Computed values

## beta-gallium(III) oxide, substitutional sulfur impurity at the oxygen site next to an oxygen self-interstitial, charge 0, on the O site with 3 Ga at 1.84 to 1.94 Å, atom: Ga with 3 O at 1.81 to 1.82 Å and 1 S at 2.25 Å, 2.3 Å from the defect
r2SCAN results
Ga Bader charge q (ground state): 1.79 e
change in Ga Bader charge relative to the perfect crystal: -0.12 e

## IGZO (space group P2/m), substitutional nitrogen impurity at the oxygen site, Ga and Zn ordered in rows, charge -1, on the O site with 2 Ga at 1.90 Å and 2 Zn at 1.99 to 2.34 Å, atom: Ga with 1 N at 1.87 Å and 4 O at 1.90 to 2.34 Å, 1.9 Å from the defect
r2SCAN results
Ga Bader charge q (ground state): 1.83 e
change in Ga Bader charge relative to the perfect crystal: -0.10 e

## wurtzite gallium(III) nitride (space group P63mc), substitutional tantalum impurity at the gallium site, charge +2, atom: Ga with 4 N at 1.92 to 2.03 Å, 3.3 Å from the defect
r2SCAN results
Ga Bader charge q (ground state): 1.62 e
change in Ga Bader charge relative to the perfect crystal: 0.01 e

## cubic gallium(III) arsenide, substitutional oxygen impurity at the arsenic site next to a substitutional silicon impurity at the gallium site, in the q = 0 charge state
r2SCAN results
net Bader charge of one gallium atom located 2.4 Å from the centre of the defect: 0.93 e
Ga Bader charge averaged over 2 atoms located 2.9 Å from the center of the defect: 0.52 e
As Bader charge averaged over 2 atoms located 3.1 Å from the center of the defect: -0.81 e
net Bader charge of one arsenic atom located 3.2 Å from the centre of the defect: -0.73 e
As Bader charge averaged over 4 atoms located 3.9 Å from the center of the defect: -0.66 e
Ga Bader charge averaged over 2 atoms located 4.0 Å from the center of the defect: 0.66 e